Calculated properties

With RPBE//rev-vdW-DF2, we obtain for the reaction IrF2* + H* → IrF* + HF* on Ir(211) precovered with 3.7 N per nm² (A = 1.09 nm²) (remark: an adsorbed state may be short-lived) a barrier height from the separately adsorbed reactants of 0.19 eV.

Calculations on NbRh3 (P63/mmc) with r2SCAN + Boltzmann transport (remark: this method missed its lab check) yield a λa at 295 K, electron mean free path from (ρλ)_a/ρph,a of 8.96 nm, an electron mean free path in the c direction at 295 K, as the ρλ product over the electron-phonon resistivity of 7.97 nm, an a-axis electron mean free path at 295 K (current-weighted average) of 11.1 nm and a current-weighted average electronic mean free path in the c direction at 295 K of 9.93 nm.

Calculations on the reaction O-H* + Ru(EtCp)2 → O-Ru(EtCp)* + EtCpH (Ru(EtCp)2 = bis(ethylcyclopentadienyl)ruthenium) at a full inhibitor layer of tris(dimethylamino)(methyl)silane (bound by SiMe(NMe2)3 + H* → SiC5H15N2* + C2H7N; 1.4 per nm²) on amorphous SiO2 with 4.1×10¹⁴ OH/cm² (in-plane cell area 1.45 nm², pressure of the gas 10 Pa) with transition-state theory on HSE06-D3(BJ)//r2SCAN+rVV10 (remark: not checked against measurements; one patch of a glass that a learned potential made; the product can fall back, so it assumes a further step that takes 1 s; the slab has a lower form; with estimated vibrations) yield a log10 of the site-normalized net reaction rate in s⁻¹ at 150 °C, with competing channels neglected of -25.7, a log10 of the site-normalized net reaction rate in s⁻¹ at 250 °C, with competing channels neglected of -21.4 and a log10 of the site-normalized net reaction rate in s⁻¹ at 350 °C, with competing channels neglected of -18.4.

Calculations on the reaction SiH2* → SiH* + H* on Mo(321) with harmonic transition-state theory on rev-vdW-DF2 (remark: this method missed its lab check on barriers; the saddle is mainly another motion than the bond's breaking) yield a log10 of the forward rate coefficient in s⁻¹ at 200 °C of 11.2, a log10 of the forward rate coefficient in s⁻¹ at 300 °C of 11.5, a log10 of the forward rate coefficient in s⁻¹ at 400 °C of 11.7 and a log10 kb (s⁻¹ per site, unit coverages) at 300 °C of 6.8.

With ωB97M-V//ωB97X-D3(BJ), we obtain for gaseous MoMe2 (name: dimethylmolybdenum) a spin multiplicity of the ground state of 5.

With PBE0-D3(BJ)/SMD//B3LYP-D4, we obtain for the reaction H3PO4 + Si(OH)3(OSiH3) → H2O + Si(OH)2(OSiH3)(OP(O)(OH)2) in water (solutes in molecular (undissociated) form, 1 M in pure water, implicit solvation only) (remark: checked against only a few measurements) a reaction Gibbs energy ΔrG at 25 °C of 7.1 kJ/mol.

Calculations on the (121) twin boundary in NiSi of MnP structure type with PBEsol (remark: not checked against measurements) yield a grain boundary energy of 1.003 J m⁻².

With r2SCAN with spin–orbit coupling + Boltzmann transport with a constant mean free path, we obtain for Zr3NiO (Cmcm) (r2SCAN-relaxed structure, a < c < b) (remark: not checked against measurements) a Δρ⊥/ρ0 (orbital, averaged over three axes, Bλ = 100 T·nm) of 1.6 %, a Δρ⊥/ρ0 (orbital, averaged over three axes, Bλ = 1000 T·nm) of 37 %, an orbital LMR at B × MFP = 100 T nm (mean of three axes) of 0.43 % and an orbital LMR at B × MFP = 1000 T nm (mean of three axes) of 7.1 %.